Formula; Theory; Remark; Reaction energy (each species adsorbed separately) [eV]
scission of surface-bound CHCCCHCC into surface-bound CCCHCC and CH on Ru(10-11); r2SCAN+rVV10//rev-vdW-DF2; not checked against measurements; -0.69